orthorhombic FeCoB (#46) (-3% (001) biaxial strain, out-of-plane dimension fixed) was studied in PBE (remark: doubtful), where its E_strain equals 32.85 meV per atom.
trigonal GeSSe (#156) was studied in optB88-vdW, where its min. optical phonon freq. at Γ (imag. as negative) equals 138.5 cm-1.
tetragonal Fe2PtCo (#139) was studied in EAM (force field), where its volume equals 12 Å³/atom.
hexagonal delafossite ScCuO2 (ε_biax = +0.8% in the (0001) plane) was studied in rigid-ion Morse (force field), where its E_strain equals 1.343 meV per atom and its average in-plane stress (tensile positive) equals 2.082 GPa.
tetragonal LaPtGe (#109) was studied in TPSS, where its density of states within about 0.2 eV of the Fermi energy equals 0.631 states/eV per atom.
Nb5C6 (P63/mcm) was studied in PET-OMat-S (machine-learned potential), where its bulk modulus B_0 equals 235 GPa.
Within PBE, Ir2Cu (I4/mmm) is found to have a density of states within about 0.2 eV of the Fermi energy of 1.009 states/eV per atom and a Fermi velocity averaged over the Fermi surface of 3.557 10⁵ m/s.
Within vdW-DF, triclinic Li2BiAsF12 (#2) (-0.5% axial strain in the [001] direction) is found to have a CBM effective mass of 2.11 m₀.